Simulation summary

## tetragonal Ta₂RuGe₂ in P4/mbm, #127
DFT-r2SCAN results
compression modulus: 210 GPa

## SnGeSi8 in Imm2
GFN1-xTB (tight binding) results
compression modulus: 81 GPa

## V11Ir in Immm
PET-OMat-S (machine-learned potential) results
compression modulus: 191 GPa

## orthorhombic Ta₆W₅Al in Immm, #71
MACE-MPA-0 (machine-learned potential) results
compression modulus: 277 GPa

## orthorhombic Mo₃RuCN in Imm2, #44
MACE-MPA-0 (machine-learned potential) results
compression modulus: 231 GPa

## monoclinic Ti₃MoSi₄ in Pm, #6
SevenNet-l3i5 (machine-learned potential) results
compression modulus: 177 GPa

## monoclinic AuRhS₂ in P2/c, #13, lattice parameters set to AuCoS₂ values
PET-OMat-S (machine-learned potential) results
compression modulus: 162 GPa

## InSbTe2 in P4/mmm
DFT-r2SCAN results
compression modulus: 49 GPa

## RbAgHgS2 in I-4m2
DFT-PBEsol results
compression modulus: 31 GPa

## tetragonal ordered Hg₀.₅Cd₀.₅Te in P4̄m2, #115
DFT-PBEsol results
compression modulus: 42 GPa

## Ruddlesden-Popper Sr₂TiO₄
DFT-PBEsol results
compression modulus: 138 GPa

## orthorhombic SrCuO₂ in Cmmm, #65
DFT-PBEsol results
compression modulus: 113 GPa